formula & symmetry & case & theory & result \\
\hline
BaLaAlHfO$_{6}$ & No. 146 & Ag$_{\mathrm{i}}$ & r²SCAN, against HSE06's band edges & donor transition level below the conduction band minimum 1.64 eV; acceptor level above the VBM 4.22 eV; trap depth of the deepest defect level, relative to the nearest band edge 1.64 eV \\
ordered Cd$_{0.5}$Zn$_{0.5}$Te & No. 33 & - & HSE06 & theoretical minimum direct band gap 1.92 eV; theoretical band-gap energy (incl. SOC) 1.62 eV \\
K$_{2}$Li$_{3}$MnO$_{4}$ & No. 142 & - & r²SCAN+U & net magnetization 0.00 Bohr magnetons per atom \\
Cs$_{2}$Ba$_{25}$Ti$_{2}$O$_{28}$ & No. 107 & - & r²SCAN+rVV10 & E$_{f}$ -2.78 eV/atom \\